First-principles data

surface step CH3CHO* + O* → CH3CO* + OH* on the (110) face of tungsten | optB88-vdW//rev-vdW-DF2 (remark: the same calculation in rev-vdW-DF2 missed its lab check) | energy barrier measured from the isolated adsorbed reactants: 1.60 eV
monoclinic indium gallium zinc oxide [P2/m], V(Ga)–Hf(In) center, Ga and Zn ordered in rows, charge -1, spin 1/2, on the In site with 6 O at a mean 2.19 Å, about C1 symmetry, nucleus: O with 2 Zn at 1.96 Å and 1 Ga at 2.17 Å, with the most spin | DD-PBE0 on HSE06 geometries | Fermi contact hyperfine coupling a_iso of ¹⁷O: -51.0 MHz | ¹⁷O dipolar hyperfine coupling T (A∥ = a_iso + 2T): -129 MHz | ¹⁷O quadrupolar coupling constant C_Q: -14.5 MHz | site spin magnetisation (Voronoi-cell integration): 0.885 electrons
a-Ga-Zn-O (Ga:Zn = 1:1) containing an Cl_i defect, E_F = E_CBM, with respect to ½Cl2, site geometry at charge -1: chloride ion, d(Cl–Zn) = 2.32 Å, d(Cl–Ga) = 2.63 Å | DFT (r2SCAN) (remark: a learned potential made the glass; not checked against measurements; one site in one model) | E_form, charge state -1: -1.42 eV
reaction Mo(OH)* → Mo* + OH* on Si-terminated hexagonal MoSi2(10-11) | rev-vdW-DF2 (remark: this method puts whole depositions too far uphill) | surface reaction energy ΔE, each adsorbate in its own cell: 0.34 eV
scission of surface-bound CF3C(O)CC(CF3)O into surface-bound CC(CF3)O and CF3CO on Rh(111) | harmonic transition-state theory on optB88-vdW//rev-vdW-DF2 (remark: the same calculation in rev-vdW-DF2 missed its lab check on barriers) | base-10 logarithm of the forward reaction rate constant in s⁻¹ at 200 °C: 5.4 | base-10 logarithm of the forward reaction rate constant in s⁻¹ at 300 °C: 6.7 | base-10 logarithm of the forward reaction rate constant in s⁻¹ at 400 °C: 7.6 | log10(k_rev/s⁻¹) at 300 °C, per site at unit coverages: 4.5
breaking of the Hf-O bond in a cluster model of HfO2, Hf(OH)3-OHf(OH)3, on reaction with HF2⁻ in the aqueous phase, 3 additional explicit waters, etchant concentration 1 mol/L, via initial coordination of the entering group to the metal | ωB97M-V/SMD//B3LYP-D4 (remark: this method missed its lab check; the change with temperature is unreliable; the metal has fewer neighbors than in many solids, so may react far more easily than its film; the metal may hold too few waters; ωB97M-V's barriers on metals are below measured ones; forms with a further bridge, which can be much lower, were left out) | overall free-energy barrier ΔG‡ (80 °C, largest climb from the reactants or any earlier minimum): 47.5 kJ mol⁻¹ | log₁₀(k_TST/s⁻¹) per bond (80 °C, [etchant] = 1 M): 5.8
amorphous In-Ga-Zn oxide (In:Ga:Zn = 3:1:1), In atom (neighbours O at 2.09, 2.09, 2.16 and 2.24 Å; H at 2.23 Å; nearest metal Ga at 2.83 Å; 2.1 Å from the defect) at an O vacancy holding one H (charge 0; as H on metal; the missing O was bonded to 2 In, 1 Ga and 1 Zn; nearest metals In at 2.0 Å, In at 2.1 Å, In at 2.5 Å, Zn at 2.6 Å and Ga at 3.2 Å) | HSE06 on r2SCAN geometries (remark: not checked against measurements; a learned potential made the glass; this method's Ga and In couplings were 30 to 70% too small in two measured radicals; the isotropic part lacks core polarization; this form is never the stable one in HSE06) | ¹¹⁵In hyperfine tensor average (A_xx + A_yy + A_zz)/3: 1404 MHz | smallest-magnitude principal value of the ¹¹⁵In hyperfine tensor: 1356 MHz | ¹¹⁵In A-tensor principal value (middle by absolute value): 1358 MHz | strongest principal hyperfine coupling to the indium-115 nucleus: 1497 MHz
InMe3 adsorbed on bare α-Al2O3(0001), coverage 0.73 per nm², intact | rev-vdW-DF2//r2SCAN+rVV10 (remark: not checked against measurements; at best metastable, as a reacted form is lower in r2SCAN+rVV10) | adsorption energy, negative when adsorption is favourable: -0.90 eV